Task: estimate the r2SCAN result for a Zn interstitial defect (Zn_i) in cubic BN (neutral charge state).
Answer: d(Zn–N) for the 4th nearest N atom 1.85 Å and spring constant along the line from zinc to the 4th closest nitrogen atom 15.7 eV/Å²